First-principles data

Formula & Space group & Case & Functional & Calculated minimum direct energy gap [eV] \\
\hline
ordered CdS0.25Se0.75 & Pm & - & PBE0@PBE & 2.244 \\
aluminum chloride oxide & - & two-dimensional (2D) nanosheet & WC & 6.250 \\
Mg2SSe & P-4m2 & - & PBE0 & 4.519 \\
carbon dioxide & P43212 & - & PBE0@PBE & 10.02 \\